Calculated properties

(11-20)-oriented FeCo7 surface (P-6m2), film 4.9 angstroms in thickness by HISS → spin polarization near the Fermi level 88.42 %, largest on-site spin moment 3.362 Bohr magnetons
(110)-oriented FeRhPdZn surface (F-43m), film 8.4 angstroms in thickness by DFT (PBEsol) (remark: doubtful) → spin polarization near the Fermi level -62.60 %
(10-10)-oriented ZrCoC surface (P-62m), film 5.1 angstroms in thickness by r2SCAN meta-GGA (remark: doubtful) → spin polarization near the Fermi level -38.93 %
CrNi7 (P4/mmm), neutral nickel vacancy defect (VNi) (site 3 of 3), supercell of 32 atoms by DFT (PBEsol) (remark: doubtful) → spin polarization near the Fermi level -28.10 %, total spin magnetic moment of the cell 0.324 Bohr magnetons
(0001)-oriented MnPt3Sb8 surface (R-3), film 3.7 angstroms in thickness by HSE06 hybrid DFT (remark: not the ground state) → spin polarization near the Fermi level -10.73 %, largest on-site spin moment 3.966 Bohr magnetons
Ba2TiRuO6 (Cmmm), lanthanum incorporated on the barium sublattice (LaBa), 1 of 6 replaced by HSE06 hybrid DFT → spin polarization near the Fermi level -99.68 %, total spin magnetic moment of the cell 5 Bohr magnetons, largest on-site spin moment 1.162 Bohr magnetons
lithium hexachloroiridate(IV) (R-3) by vdW-DF (remark: doubtful: the smearing may have much effect on the result) → spin polarization near the Fermi level -21.60 %, largest on-site spin moment 0.255 Bohr magnetons
(110)-oriented CoPt3Cu2 surface (Pmm2), film 4.3 angstroms in thickness by DFT (PBEsol) (remark: doubtful) → spin polarization near the Fermi level -31.09 %
(110)-oriented MnFe2PdNi2 surface (P4/mmm), film 3.7 angstroms in thickness by r2SCAN+rVV10 (remark: doubtful) → spin polarization near the Fermi level -66.53 %
FePdP (P4/nmm), (100) surface, 7.2 Å film by r2SCAN meta-GGA (remark: doubtful) → spin polarization near the Fermi level -34.77 %
Cr4AuGaC2 (P-6m2), neutral gallium antisite on the chromium site (GaCr) (site 1 of 2), supercell of 32 atoms by GAM (remark: doubtful) → spin polarization near the Fermi level 35.48 %, total spin magnetic moment of the cell 15.81 Bohr magnetons, largest on-site spin moment 1.821 Bohr magnetons
Sr3Mn2FeO9 (P3m1), neutral strontium vacancy defect (VSr) (site 2 of 3), supercell of 45 atoms by r2SCAN meta-GGA → spin polarization near the Fermi level 26.06 %, total spin magnetic moment of the cell 10.01 Bohr magnetons, largest on-site spin moment 2.690 Bohr magnetons
(100)-oriented BaMnIrAs2 surface (I-4m2), film 3.9 angstroms in thickness by HSE06 hybrid DFT (remark: not the ground state; doubtful) → spin polarization near the Fermi level -11.06 %
CoIn2, slab cut parallel to the (101) plane, approx. thickness 8 Å, Fe instead of the outermost Co by HSE06 hybrid DFT → spin polarization near the Fermi level 6.79 %, largest on-site spin moment 2.901 Bohr magnetons
(100)-oriented YMn2PN surface (Cmcm), film 3.6 angstroms in thickness by r2SCAN meta-GGA → spin polarization near the Fermi level 12.97 %, largest on-site spin moment 3.804 Bohr magnetons
(111)-oriented Cu3Au-type CrPt3 surface, film 8.9 angstroms in thickness by AM05 → spin polarization near the Fermi level 41.11 %, largest on-site spin moment 3.066 Bohr magnetons